Computed values

monocalcium silicate (space group #11) by r²SCAN -> computed smallest direct band-gap energy E$_g$,dir 5.28 eV
CaRh$_6$Si$_4$ (space group #187) by r²SCAN -> Rh 4d electron count per atom (filled states) 8.4, barycentre of the filled part of the Rh 4d band referenced to the Fermi energy -2.91 eV, Si 3p electron count per atom (filled states) 2.7, barycentre of the filled part of the Si 3p band referenced to the Fermi energy -4.23 eV
SrNiP (space group P213) by r²SCAN -> ε″ (interband, 0.5 eV) 60, ε″ (interband, 0.75 eV) 42, ε″ (interband, 1 eV) 11, ε″ (interband, 1.25 eV) 6.1, ε″ (interband, 1.5 eV) 16, ε″ (interband, 2 eV) 10
TlLaBr$_4$ (space group #15) by r2SCAN+rVV10 -> shortest La–Br distance 2.87 Å, shortest Tl–Br distance 3.22 Å
LaGaSnGe (space group #47) by r²SCAN -> reflectance (λ = 450 nm) 66 %, reflectance (λ = 550 nm) 72 %, reflectance (λ = 633 nm) 75 %, reflectance (λ = 650 nm) 75 %
Cs$_3$Ce$_2$PuSe$_6$ (space group #12) by r2SCAN+rVV10 -> magnetic polarization J 0.20 T
Zr$_3$Ir$_2$AuAl$_3$ (space group #189) by r²SCAN -> product of resistivity and electron mean free path along the least favourable axis 186 ×10⁻¹⁶ Ω m²
Na$_2$HgIn$_3$ (space group #25) by r²SCAN -> absorption cross section per particle volume (C$_{abs}$/V) for a small sphere immersed in water, 400 to 700 nm 21 μm²/μm³, absorption cross section per particle volume (C$_{abs}$/V) for a small sphere immersed in water, 700 to 1350 nm 2.0 μm²/μm³